First-principles data

r2SCAN + spin-orbit coupling run on BaMgGe (P4/nmm) (remark: The undoped crystal's own electrons and holes change the coefficient by 10 μV/K or more up to 10²⁰ per cm³ at 300 K, up to 10²⁰ at 600 K and up to 10²¹ at 900 K, and the second set's often at heavier doping and lower temperature too. Those values hang on the overlap, and on giving electrons and holes the same relaxation time. r2SCAN can close a real gap. HSE06 gives these bands no gap) finished: thermoelectric power of the undoped crystal parallel to the a axis at room temperature = 18 μV K⁻¹, thermoelectric power of the undoped crystal parallel to the a axis at 600 K = 32 μV K⁻¹, thermoelectric power of the undoped crystal parallel to the a axis at 900 K = 39 μV K⁻¹, c-axis Seebeck coefficient αc (undoped, T = 300 K) = -10 μV K⁻¹, c-axis Seebeck coefficient αc (undoped, T = 600 K) = -24 μV K⁻¹, c-axis Seebeck coefficient αc (undoped, T = 900 K) = -40 μV K⁻¹